DFT results

r²SCAN+rVV10 predicts that VAu7 intermetallic (#225) has a largest local moment of 2.68 Bohr magnetons, a saturation magnetisation μ_0M_s of 0.29 T, an abs(P(EF)) of 24 % and an energy advantage of parallel spin alignment over the best alternative arrangement of 111 meV per magnetic atom.